First-principles data

[PBEsol on HSE06 geometries] monoclinic hafnia (P21/c, #14), oxygen vacancy defect (v_O), -1 charge state, spin-1/2, at the O site with 4 Hf neighbors at an average distance of 2.20 Å, near-C1 symmetry: net spin on all the Hf atoms = 0.69 electrons, net spin on all the O atoms = 0.31 electrons